Simulation summary

r²SCAN+rVV10 gives Y₈Sb₄AsSe₃ [R3̄m, rhombohedral] an interband ε2 at 0.5 eV of 2.9, an interband ε2 at 0.75 eV of 1.6, an interband ε2 at 1 eV of 1.2, an interband ε2 at 1.25 eV of 2.7, an interband ε2 at 1.5 eV of 3.9 and an interband ε2 at 2 eV of 6.2. r²SCAN+U shifted to the HSE06 gap gives Fe₂Pb₃F₁₂ [P1̄, triclinic] a principal refractive index at 589 nm (33° from b) of 1.77, a n(589 nm) at 42° from the a axis of 1.77 and a principal refractive index at 589 nm (axis inclined 8° to c) of 1.78. r²SCAN+U predicts that SnCrLaO₆ [P3̄1c, trigonal] has a hull distance of 171 meV atom⁻¹, a theoretical density of 5.61 g/cc and an E_form (SOC) of -2.342 eV/atom. HSE06 gives C₁₁H₁₀ClN₃O [P1̄, triclinic] a calculated band-gap energy of 4.37 eV. r²SCAN gives Al₂La₃Ge₄ [C2/m, monoclinic] a 5d-projected local density of states at the Fermi level per eV per lanthanum atom of 0.58, a 4f-projected local density of states at the Fermi level per eV per lanthanum atom of 0.12, a 3p-projected local density of states at the Fermi level per eV per aluminum atom of 0.23, a 4s-projected local density of states at the Fermi level per eV per germanium atom of 0.073 and a 4p-projected local density of states at the Fermi level per eV per germanium atom of 0.21. r²SCAN gives SnCaSr [Pnma, orthorhombic] an unsigned quadrupole coupling constant (QCC) of Ca of 0.775 MHz, a position of the highest-frequency peak in the calcium NQR spectrum of 0.165 MHz, an EFG Vzz (Sn) of -2.16 ×10²¹ V/m² and a tin electric field gradient (EFG) asymmetry parameter of 0.97. r²SCAN+rVV10 gives C₃H₈NNaO₆S [P2₁/c, monoclinic] a H 1s orbital occupancy per atom of 0.5, a barycentre of the filled part of the H 1s band referenced to the valence band edge Ev of -6.09 eV, a S 3p orbital occupancy per atom of 1.5 and a barycentre of the filled part of the S 3p band referenced to the valence band edge Ev of -6.41 eV. r²SCAN gives Y₂MoO₁₂Se₃ [P1̄, triclinic] a stiffness coefficient c11 of 160 GPa, a stiffness coefficient c12 of 55.8 GPa, a stiffness coefficient c13 of 40.3 GPa, a stiffness coefficient c22 of 178 GPa, a stiffness coefficient c23 of 32.7 GPa and a stiffness coefficient c33 of 155 GPa. r²SCAN predicts that InP3 [R-3m] has a shear elastic modulus of 27.5 GPa, a Young modulus of 71.5 GPa, a ν of 0.30, a theoretical density of 4.23 g/cc, a B of 55.0 GPa and an A^U of 1.6. r²SCAN+rVV10 gives RbSiTe₃ [P1̄, triclinic] a volume of 36.6 Å³ per atom. r²SCAN gives Hf3Rh2C2 [I4/mmm] an average imaginary part of the interband relative permittivity (800–2500 nm) of 21. r²SCAN gives AgLuSrS₃ [C2/m, monoclinic] an avg. Bader charge (Ag) of 0.37 e, an avg. Bader charge (Sr) of 1.55 e, an avg. Bader charge (Lu) of 2.00 e and an avg. Bader charge (S) of -1.31 e.